Calculated properties

DD-RSH-CAM gives germanium-site indium in quartz-type GeO$_{2}$ (remark: this method missed its lab check) a highest stable charge state of 3 e and a minimum stable charge q$_{min}$ of -1 e.
HSE06 predicts that selenium-site nitrogen in alpha-GeSe (remark: a charge may not be stable; not checked against measurements) has a highest stable charge state of 1 e.